Calculated properties

amorphous HfO2 at an OH density of 6.7 per nm² on which Ru(cymene)(chd) has bound as O-Ru(cymene)(chd·H)* by taking H from a surface O-H*, reaction Ru(cymene)(chd·H)* + H2 → Ru(chd·H)(H2)* + cymene (with the co-reactant's H-H bond parted), lateral cell area 1.19 nm², under 10 Pa of gas / transition-state theory on r²SCAN+rVV10 (remark: not checked against measurements; a lower path may exist; a structure isn't fully relaxed; crowded by its periodic images; one patch of a glass that a learned potential made; the saddle may be that of another motion; with estimated vibrations) / log10 of the attempt frequency for reaction from the adsorbed state in s⁻¹ at 250 °C 12.6 / log10 of the rate constant from the adsorbed state in s⁻¹ at 250 °C -0.5
Cu2O(100) with 5.6 bridging OH per nm² (a model of copper's native oxide), reaction Ru(EtCp)2 → C14H17Ru* + H* (by C-H scission, and then H2O leaves to the gas; Ru(EtCp)2 = bis(ethylcyclopentadienyl)ruthenium) at a full inhibitor layer of 3-hexyne (bound by hexyne + H* → C6H11*; 2.8 per nm²), 1.43 nm² cell, gas at 10 Pa / transition-state theory on r²SCAN+rVV10 (remark: not checked against measurements; from a constrained structure, not a true saddle; the highest top is that of the by-product's leaving; with estimated vibrations) / Arrhenius E_a of the reaction from the adsorbed state at 250 °C 2.42 eV / log10 of the attempt frequency for reaction from the adsorbed state in s⁻¹ at 250 °C 14.0 / log10 of the rate constant from the adsorbed state in s⁻¹ at 250 °C -9.3 / decadic logarithm of the reaction probability per incident molecule at 250 °C -21.2
bare amorphous Al2O3, reaction Mo(PhEt)2 → Mo(PhEt)* + PhEt (Mo(PhEt)2 = bis(ethylbenzene)molybdenum), 1.11 nm² cell, gas at 10 Pa / transition-state theory on rev-vdW-DF2//r²SCAN+rVV10 (remark: this method missed its lab check on sticking probabilities; a lower path may exist; crowded by its periodic images; from a constrained structure, not a true saddle; includes a rearrangement of the surface; one patch of a glass that a learned potential made; with estimated vibrations) / Arrhenius E_a of the reaction from the adsorbed state at 250 °C 1.36 eV / log10 of the rate constant from the adsorbed state in s⁻¹ at 250 °C -2.0
2×1-reconstructed Si(100) with both atoms of each dimer terminated by one Cl apiece, reaction Cl* + Hf(NEtMe)4 → NEtMe* + HfCl(NEtMe)3 (Hf(NEtMe)4 = tetrakis(ethylmethylamido)hafnium), 1.18 nm² surface unit cell / r²SCAN+rVV10 (remark: not checked against measurements; the gaseous product is hardly bound there) / reaction energy with the products still adsorbed, referenced to the separated reactants 0.18 eV
amorphous SiO2 with 4.1 OH/nm², reaction O-H* + Ru(EtCp)2 → O-Ru(EtCp)* + EtCpH (Ru(EtCp)2 = bis(ethylcyclopentadienyl)ruthenium) at a full inhibitor layer of pivalic acid (bound by tBuCOOH + OH* → C5H9O2* + H2O; 2.8 per nm²), less one molecule per cell,, lateral cell area 1.45 nm², under 10 Pa of gas / transition-state theory on r²SCAN+rVV10 (remark: not checked against measurements; an unconfirmed saddle; one patch of a glass that a learned potential made; the slab has a lower form; with estimated vibrations) / decadic logarithm of the reaction probability per incident molecule at 250 °C -18.8
native oxide of Co metal (wurtzite CoO(0001) model, 5.7 bridging OH groups per nm²), reaction MoO2Cl2 → MoO2Cl* + Cl* at a full inhibitor layer of butylphosphonic acid (bound by BuPO3H2 → PC4H10O3* + H*; 2.8 per nm²), lateral cell area 1.40 nm², under 10 Pa of gas / transition-state theory on HSE06-D3(BJ)//r²SCAN+rVV10 (remark: not checked against measurements; with estimated vibrations) / log10 of the rate constant from the adsorbed state in s⁻¹ at 400 °C 3.7
Mo(110), with half a layer of O in threefold hollows (2×1), reaction HfCp(NMe2)3 → Hf(C5H5)(NMe2)2* + NMe2* (HfCp(NMe2)3 = (cyclopentadienyl)tris(dimethylamido)hafnium), 1.12 nm² cell, gas at 10 Pa / transition-state theory on optB88-vdW//r²SCAN+rVV10 (remark: r2SCAN+rVV10 missed its lab check on sticking probabilities; a higher saddle may lie on the way; crowded by its periodic images; the product can fall back, so it assumes a further step that takes 1 s) / log₁₀ of the net reaction rate per surface site (s⁻¹) at 150 °C, side reactions ignored 4.1 / log₁₀ of the net reaction rate per surface site (s⁻¹) at 250 °C, side reactions ignored 4.1
clean (0001) surface of cobalt, reaction HfCp2Me2 → C12H15Hf* + H* (by C-H scission; HfCp2Me2 = bis(cyclopentadienyl)dimethylhafnium), lateral cell area 0.84 nm², under 10 Pa of gas / transition-state theory on rev-vdW-DF2//r²SCAN+rVV10 (remark: this method missed its lab check on sticking probabilities; crowded by its periodic images; other bonds change too) / log10(k_rev/s⁻¹) at 250 °C 7.1
clean (110) surface of tungsten, reaction HfCp(NMe2)3 → Hf(C5H5)(NMe2)2* + NMe2* (HfCp(NMe2)3 = (cyclopentadienyl)tris(dimethylamido)hafnium) at a full inhibitor layer of hexanethiol (bound by HexSH → C6H13S* + ½ H2; 6.1 per nm²), lateral cell area 1.48 nm², under 10 Pa of gas / transition-state theory on optB88-vdW//r²SCAN+rVV10 (remark: not checked against measurements; a structure isn't fully relaxed; a surface atom is drawn up, over an unknown barrier; from a constrained structure, not a true saddle; with estimated vibrations) / log10 of the rate constant from the adsorbed state in s⁻¹ at 250 °C -91.4
a-Si3N4 surface bearing 4.3 NH2 groups and 4.3 NH groups per nm², tetrakis(dimethylamido)hafnium adsorbed on a full inhibitor layer of pinacolborane (bound by HBpin + H* → BC6H12O2* + H2; 1.7 per nm²), lateral cell area 1.16 nm², under 10 Pa of gas / transition-state theory on HSE06-D3(BJ)//r²SCAN+rVV10 (remark: not checked against measurements; one patch of a glass that a learned potential made; the slab has a lower form; with estimated vibrations) / log10 of the equilibrium site occupancy (fraction of sites) by the intact molecule at 250 °C, neglecting reactions -7.5
O-terminated TiN(111) with 1 ML O on the sites of the next N layer and H on 1/3 of the O atoms, reaction O-H* + MoO2(acac)2 → O-MoO2(acac)* + Hacac (MoO2(acac)2 = bis(acetylacetonato)dioxomolybdenum), 1.62 nm² surface unit cell / optB88-vdW//r²SCAN+rVV10 (remark: r2SCAN+rVV10 missed its lab check on barriers; a structure isn't fully relaxed; includes a rearrangement of the surface; other bonds change too; the path was followed in a higher electronic state) / barrier height measured from the adsorbed state 1.59 eV
bare Cu(111), reaction Rh(acac)3 → C15H20O6Rh* + H* (by C-H scission; Rh(acac)3 = tris(acetylacetonato)rhodium), 1.48 nm² cell / r²SCAN+rVV10 (remark: this method missed its lab check on barriers; a lower, reacted state exists) / barrier height measured from the adsorbed state 0.63 eV
bare Ta(110) surface versus a methylated amorphous SiO2 surface used to model SiOCH, with 2.8 Si-CH3 and 1.4 OH per nm², initial uptake of bis(ethylcyclopentadienyl)ruthenium with no inhibitor, p_precursor = 10 Pa / transition-state theory on r²SCAN+rVV10 (no better than guessing on published processes) (remark: this method missed its lab check on sticking probabilities; first steps on ideal surfaces, not a film's selectivity; one patch of a glass that a learned potential made; the limits are for a further step that takes 1 s or no time; the slab may have a lower form; this approach missed its lab check on selectivity; uptake on SiOCH may be too high; uptake on Ta(110) may be too high) / lower bound on log10(r_uptake on Ta(110) / r_uptake on SiOCH) at 150 °C 18.8 / orders of magnitude by which uptake on Ta(110) is faster than on SiOCH at 150 °C, upper limit 22.8
clean (0001) surface of ruthenium, reaction Ru(tmm)(CO)3 → Ru(tmm)(CO)2* + CO* (Ru(tmm)(CO)3 = tricarbonyl(trimethylenemethane)ruthenium) at a full inhibitor layer of CF3C2H4SH (bound by CF3C2H4SH → C3H4SF3* + ½ H2; 5.7 per nm²), lateral cell area 1.57 nm², under 10 Pa of gas / transition-state theory on r²SCAN+rVV10 (remark: not checked against measurements; from a constrained structure, not a true saddle; the inhibitors move aside, over an unknown barrier; with estimated vibrations) / Arrhenius E_a of the reaction from the adsorbed state at 250 °C 5.61 eV / log10 of the rate constant from the adsorbed state in s⁻¹ at 250 °C -41.6 / decadic logarithm of the reaction probability per incident molecule at 250 °C -57.3
disordered RuO2 layer on Ru(0001), with 3.8 OH per nm² (a model of ruthenium's native oxide), reaction Hf(MeCp)2Me2 → Hf(MeCp)2Me* + Me* (Hf(MeCp)2Me2 = dimethylbis(methylcyclopentadienyl)hafnium), 1.57 nm² cell, gas at 10 Pa / transition-state theory on rev-vdW-DF2//r²SCAN+rVV10 (remark: this method missed its lab check on sticking probabilities; its electronic state is in doubt; no saddle was found; one patch of a glass that a learned potential made; the product can fall back, so it assumes a further step that takes 1 s) / log₁₀ of the net reaction rate per surface site (s⁻¹) at 150 °C, side reactions ignored 4.1 / log₁₀ of the net reaction rate per surface site (s⁻¹) at 250 °C, side reactions ignored 4.1 / log₁₀ of the net reaction rate per surface site (s⁻¹) at 350 °C, side reactions ignored 2.1 / log₁₀ of the net reaction rate per surface site (s⁻¹) at 450 °C, side reactions ignored -0.3
a-TiO2/O-MoO2(acac)* with 4.1 OH nm⁻², formed via O-H* + MoO2(acac)2 → O-MoO2(acac)* + Hacac, reaction MoO2(acac)* + H2 → (MoO2(acac)·H2)* (with its H-H bond parted), 1.46 nm² surface unit cell / r²SCAN+rVV10 (remark: not checked against measurements; one patch of a glass that a learned potential made; the precursor's own reaction is doubtful) / barrier height measured from the adsorbed state 2.10 eV / apparent activation energy relative to the separated reactants 1.97 eV
amorphous WO3 with an OH density of 4.1 nm⁻², as a model of native W oxide, tricarbonyl(trimethylenemethane)ruthenium adsorbed on a full inhibitor layer of 3-hexyne (bound by hexyne + H* → C6H11*; 2.7 per nm²), lateral cell area 1.46 nm², under 10 Pa of gas / transition-state theory on optB88-vdW//r²SCAN+rVV10 (remark: not checked against measurements; one patch of a glass that a learned potential made; with estimated vibrations) / log10 of the equilibrium site occupancy (fraction of sites) by the intact molecule at 250 °C, neglecting reactions -6.0
pristine Cu(111) against hydroxylated m-ZrO2(-111) carrying 4.5 μ-OH per nm², initial uptake of (cyclopentadienyl)trimethoxohafnium with no inhibitor, p_precursor = 10 Pa / transition-state theory on rev-vdW-DF2//r²SCAN+rVV10 (no better than guessing on published processes) (remark: this method missed its lab check on sticking probabilities; first steps on ideal surfaces, not a film's selectivity; this approach missed its lab check on selectivity; uptake on ZrO2 may be too high) / log10 of the Cu(111)/ZrO2 uptake rate ratio at 150 °C -7.6 / log10 of the Cu(111)/ZrO2 uptake rate ratio at 250 °C -7.7
clean distorted cubic-phase TaN(100), bis(ethylcyclopentadienyl)ruthenium adsorbed, 1.54 nm² surface unit cell / transition-state theory on optB88-vdW//r²SCAN+rVV10 (remark: not checked against measurements; a structure isn't fully relaxed; its electronic state is in doubt; the ideal slab's distortion is peculiar to this cell) / Arrhenius E_a for molecular desorption at 250 °C 1.01 eV / log10 of the rate coefficient for molecular desorption in s⁻¹ at 150 °C 5.4 / log10 of the rate coefficient for molecular desorption in s⁻¹ at 250 °C 7.8 / log10 of the rate coefficient for molecular desorption in s⁻¹ at 350 °C 9.3 / log10 of the rate coefficient for molecular desorption in s⁻¹ at 450 °C 10.4
AlN(0001) with every outermost Al atom capped by NH2 or NH3 in a 3:1 ratio, after MoO2Br2 reacts at N-H* to give N-MoO2Br* and HBr, reaction MoO2Br* + H2 → MoHO2* + HBr, 1.00 nm² surface unit cell / ωB97M-V//r²SCAN+rVV10 (remark: not checked against measurements; an unconfirmed saddle; the polar slab has an unscreened field; the precursor's own reaction is doubtful) / barrier height measured from the adsorbed state 1.66 eV / apparent activation energy relative to the separated reactants 1.57 eV
O-Ru(dmpd)*-decorated amorphous Ta2O5 (4.7 OH per nm²), made by O-H* + Ru(dmpd)2 → O-Ru(dmpd)* + Hdmpd, H2 adsorbed, 1.27 nm² surface unit cell / transition-state theory on optB88-vdW//r²SCAN+rVV10 (remark: not checked against measurements; one patch of a glass that a learned potential made; the precursor's own reaction is doubtful; the reference surface relaxed to a lower form; the slab has a lower form) / log10 of the rate coefficient for molecular desorption in s⁻¹ at 150 °C 12.7